DFT results

Crystal	Space group	Case	Method	Remark	Result
α-cristobalite SiO2(101) surface with a single-silanol density of 4.9 nm⁻²	-	reaction O-[C3H9Si]* + Ru(EtCp)2 → O-Ru(EtCp)* + [C3H9Si]EtCp (Ru(EtCp)2 = bis(ethylcyclopentadienyl)ruthenium) at a full inhibitor layer of (dimethylamino)trimethylsilane (bound by SiMe3(NMe2) + H* → SiC3H9* + C2H7N; 2.5 per nm²), less one molecule per cell,, 1.63 nm² cell	optB88-vdW//r²SCAN+rVV10	not checked against measurements; the separated products may be too high	reaction energy (from the separated reactants to the separated products) 3.23 eV
NiSb3Zr5	P6_3/mcm	r2SCAN structure	r²SCAN + spin-orbit coupling	-	ballistic conductance per area (across the (0001) plane) 0.605 ×10¹⁵ S/m²; ballistic conductance per area (across the (10-10) plane) 0.258 ×10¹⁵ S/m²; ballistic conductance per area (across the (11-20) plane) 0.260 ×10¹⁵ S/m²; ballistic conductance per area (across the (10-11) plane) 0.516 ×10¹⁵ S/m²
an isolated pair of neutral Se and Sn atoms	-	lowest electronic state found, head-on collision, by centre-of-mass energy	scalar-relativistic PBE0	not checked against measurements	distance of closest approach (at 1000 eV) 0.664 Å; distance of closest approach (at 3000 eV) 0.4699 Å
amorphous HfO2 with an initial OH coverage of 6.7 nm⁻², after substitution of 1.7 OH/nm² by Br	-	reaction OH(surface) + 1/2 Br2(g) → Br(surface) + 1/2 O2(g) + 1/2 H2(g), 1.20 nm² cell	HSE06//r²SCAN+rVV10	not checked against measurements; a rebuilt layer, which a real surface needn't reach; one patch of a glass that a learned potential made	mean reaction energy (from zero up to this coverage) 1.48 eV
W_N defect in a freestanding h-BN monolayer	-	-	HSE06	such sites, shapes and spins missed their lab check	distance from the W atom to its nearest neighbour, B (charge +1) 1.97 Å; Bader charge of the W atom (charge +1) 0.44 e; net spin moment (charge 0) 3 μB; distance from the W atom to its nearest neighbour, B (charge 0) 2.13 Å; Bader charge of the W atom (charge 0) 0.28 e; net spin moment (charge -1) 2 μB
wurtzite Al0.75Sc0.25N with Mg on 2.08% of the cation sites and Zr on 2.08% of the cation sites	-	stress-free, one quasi-random Al34Sc12ZrMgN48 cell	HSE06	not checked against measurements	lattice constant a 3.237 Å; lattice constant c 5.008 Å
bare Ru(0001) surface	-	etch step CH3Cl(g) → CH3 (on 3 Ru) + Cl (on 3 Ru) (CH3Cl breaking its C-Cl bond), 1.01 nm² cell	transition-state theory on r²SCAN+rVV10	not checked against measurements	log10 of the rate of crossing the barrier in s⁻¹ (from the gas at 1 Torr, per free site, 250 °C) 3.9; log10 of the rate of crossing the barrier in s⁻¹ (from the gas at 1 Torr, per free site, 600 °C) 3.3; log10 of the rate constant of crossing the barrier in s⁻¹ (from the adsorbed state, 25 °C) 3.4; log10 of the rate constant of crossing the barrier in s⁻¹ (from the adsorbed state, 250 °C) 7.1; log10 of the rate constant of crossing the barrier in s⁻¹ (from the adsorbed state, 600 °C) 9.1
reaction NH3* + F* → NH2* + HF* on Mo(321) precovered with 7.2 F per nm²	-	1.11 nm² cell	harmonic transition-state theory on rev-vdW-DF2	this method missed its lab check on clean surfaces' barriers	log10 of the forward rate constant in s⁻¹ (200 °C, per site at unit coverages) -0.9; log10 of the forward rate constant in s⁻¹ (300 °C, per site at unit coverages) 1.4; log10 of the forward rate constant in s⁻¹ (400 °C, per site at unit coverages) 3.1
Al2O3 (amorphous, F coverage 7.2 nm⁻²)	-	etch step *AlF + HF(g) → *AlF-F + H (on 1 O) (HF splitting its H-F bond), at a site with one Al that starts bonded to F at 1.78, O at 1.80, O at 1.88, O at 1.88 and O at 1.88 Å, 1.11 nm² cell	HSE06-D3(BJ)//r²SCAN+rVV10	a surface atom is also pulled from its site; one patch of a glass that a learned potential made; one site of one small amorphous model; the surface is metastable, as it has a lower form	calculated gap of the thin slab with its surface states (with the products adsorbed) 5.68 eV
zinc blende AlP	F-43m	substitutional As on the Al site, neutral, 1e20 defects/cm³	HSE06 (partly with r²SCAN force constants) + T-matrix and Boltzmann transport	the same calculation in r2SCAN missed its lab check; from a small supercell, whose images affect the defect strongly	lattice thermal conductivity at 300 K (free paths limited by boundaries to 20 nm) 10.0 W/(m K); lattice thermal conductivity at 300 K (free paths limited by boundaries to 100 nm) 17.8 W/(m K); lattice thermal conductivity at 300 K (free paths limited by boundaries to 1000 nm) 25.5 W/(m K)
loss of one Cl atom from adsorbed SiBr3Cl to the surface, forming SiBr3* and Cl*, on Si-terminated WSi2(112) in the tetragonal phase	-	-	optB88-vdW//rev-vdW-DF2	the same calculation in rev-vdW-DF2 missed its lab check	activation barrier from the adsorbed reactant 0.61 eV; energy of the transition state relative to the gas-phase reactant -0.03 eV
gas-phase silylation Nb((CH3)3CN)(N(CH3)2)3 + Si2H6 → Nb((CH3)3CN)(N(CH3)2)2(SiH3) + SiH3N(CH3)2	-	-	PW6B95-D3(BJ)//ωB97X-D3(BJ)	not checked against measurements	reaction enthalpy at 298 K 24.0 kJ/mol
bare Si(100) in the p(2×2) buckled-dimer reconstruction	-	surface Si atom (bonded to 3 Si, and to Zn of the adsorbate; 0.2 Å below the adsorbate-free surface's top heavy atom) beside reacted ZnMe2 (split into CH3Zn (on Si) and CH3 (on Si)), coverage 0.85 per nm²	HSE06 ΔSCF on r²SCAN+rVV10 geometries	its lab check passed, but had no case like this; other products may be lower	core-level Si 2p3/2 binding energy (from the vacuum level of the adsorbate-free surface, calibrated to one measured line) 103.94 eV; core-level Si 2p3/2 binding-energy shift (relative to the substrate's own line) -0.35 eV
amorphous InGaZnO4 of low density (5.53 g/cm³)	-	O atom (bonded to 3 In and 1 Zn; 2.27 Å from the defect) at an O vacancy (charge +2; the missing O was bonded to 2 In, 1 Ga and 1 Zn; nearest metals Ga at 2.0 Å, Zn at 2.0 Å, In at 2.2 Å, In at 2.7 Å and In at 2.8 Å)	HSE06 on r²SCAN geometries	such values missed their lab check; a learned potential made the glass	quadrupole coupling C_Q of ¹⁷O 2.34 MHz
reaction N(OH)(g) + e⁻ → N⁺(g) + OH⁻(g) + e⁻	-	-	CCSD(T)//ωB97X-D3(BJ)	not checked against measurements	thermochemical threshold energy at 0 K 15.64 eV
CF3⁺ formation by elimination of neutral BCl2 from gas-phase B(CF3)Cl2⁺	-	-	ωB97M-V//ωB97X-D3(BJ)	not checked against measurements	dissociation energy at 0 K 2.13 eV